Calculated properties

## ordered YIn0.5Ga0.5O3 [#187], 1.5 GPa
DFT (PBE) results
average volume per atom: 13.5 Å³ per atom

## Zr2PtZn [P4mm]
DFT (PBE) results
average volume per atom: 18.9 Å³ per atom

## VMoN2 [P-6m2], +1% uniaxial strain along [11-20]
DFT (PBE) results
average volume per atom: 9.5 Å³ per atom

## ordered CdSe0.5Te0.5 [#5]
PBE+D3 results
average volume per atom: 31.7 Å³ per atom

## Ge2IrNi3Si2 [#107], uniaxial strain ∥ [110]: -2%
CHGNet 0.3.0 (machine-learned potential) results
average volume per atom: 13.1 Å³ per atom

## Al2N3Y [#63]
MACE-MPA-0 (machine-learned potential) results
average volume per atom: 11.1 Å³ per atom

## PtCo3Ge4 [Pm]
PET-OMat-S (machine-learned potential) results
average volume per atom: 14.2 Å³ per atom

## CoPSe3 [#148]
DFT-LDA results
average volume per atom: 18.8 Å³ per atom